First-principles data

When Nb on Hf's site next to a vacancy of O in monoclinic HfO2 (space group P21/c) (on the O site with 4 Hf neighbours at a mean 2.20 Å, net spin 0 μB at charge +1 and 1 μB at charge 0) is calculated with HISS, the mass-weighted displacement ΔQ between charge states +1 and 0 is 1.82 amu^½ Å and the peak atomic displacement for the +1/0 charge-state pair is 0.10 Å.